With r2SCAN on r2SCAN+rVV10 geometries, we obtain for reacted SiMe3Cl (split into C3H9Si (on O) and Cl (on Hf)) on hydroxylated monoclinic HfO2(001), with 7.6 bridging OH per nm² (coverage 0.95 per nm²) (remark: other products may be lower) an adsorbate-induced vacuum level shift relative to the adsorbate-free surface of -0.14 eV.
Calculations on intact adsorbed BuNH2 on α-cristobalite SiO2(101) with 4.9 single silanols per nm² (coverage 0.61 per nm²) with r2SCAN on r2SCAN+rVV10 geometries yield an adsorbate-induced vacuum level shift relative to the adsorbate-free surface of -0.41 eV.